PET-OMAD-S (machine-learned potential) predicts that Ga3NP2 (space group Imm2) has a formation energy per atom of -0.35 eV/atom.
r²SCAN gives Pd₃Cu₄ intermetallic (space group R3̄) (remark: doubtful: it includes the strain energy of another functional's geometry) a formation energy per atom of -0.13 eV/atom.
HSE gives MgCd₃Zn₂Te₃Se₃ (space group Cm) a formation energy per atom of -0.75 eV/atom.
r²SCAN predicts that magnesium zirconium titanium oxide (Mg₂ZrTiO₆) (space group P2₁/c) has a formation energy per atom of -3.22 eV/atom.
r²SCAN gives TaNb3Sn2O12 (space group P1) a formation energy per atom of -2.63 eV/atom.
GGA-PBEsol gives strontium lead telluride (SrPb₂Te₃) (space group P3̄m1) a formation energy per atom of -0.81 eV/atom.
r²SCAN+SOC predicts that RuRh2Pt6 (space group C2/m) has a formation energy per atom of 0.00 eV/atom.
GGA-PBEsol gives lanthanum ruthenium iridium phosphide (LaRuIrP₂) (space group P4/nmm) a formation energy per atom of -1.11 eV/atom.
MACE-MPA-0 (machine-learned potential) predicts that TiNb3Al12 (space group Im-3m) has a formation energy per atom of -0.30 eV/atom.
GGA-PBEsol gives orthorhombic AgInSe₂ a formation energy per atom of -0.37 eV/atom. Experimentally, AgInSe2 (I-42d) has a formation enthalpy of -241.8 kJ/mol, or -0.6265 eV/atom.
GGA-PBEsol predicts that zirconium aluminum oxide (Zr₆AlO) (space group R3̄) has a formation energy per atom of -0.81 eV/atom.
SevenNet-0 (machine-learned potential) predicts that beryllium iron ruthenium silicide (Be₄Fe₃RuSi₄) (space group Imm2) has a formation energy per atom of -0.41 eV/atom.
WC gives Li₂Ga₂Se₃S (space group C2) (remark: doubtful: it includes the strain energy of another functional's geometry) a formation energy per atom of -0.96 eV/atom.
HSE predicts that K₂TeIBr₃ (space group Fmm2) has a formation energy per atom of -1.20 eV/atom.
r²SCAN+rVV10 predicts that lanthanum yttrium sulfide (La₅Y₃S₈) (space group R3̄m) has a formation energy per atom of -2.47 eV/atom.
BEEF-vdW predicts that La₄Cu₄As₃P (space group Imm2) (remark: doubtful: it includes the strain energy of another functional's geometry) has a formation energy per atom of -0.93 eV/atom.